DFT results

| crystal | system | functional | remark | BE(Zn 2p3/2) relative to E_vac of the surface prior to adsorption (single-line experimental calibration) [eV] |
|---|---|---|---|---|
| fluorinated wurtzite ZnO(101̄0) with 11.9 F per nm² | surface Zn atom (bonded to O and 2 F, and to 2 F of the adsorbate; 2.7 Å below the adsorbate-free surface's top heavy atom) beside reacted F2 (split into 2 × F (on Zn)), surface coverage 0.75 nm⁻² | r²SCAN ΔSCF on r²SCAN+rVV10 geometries | its lab check passed, but had no case like this; the surface is metastable, as it has a lower form; its calibration, in a metal, may not carry over; other products may be lower | 1028.99 |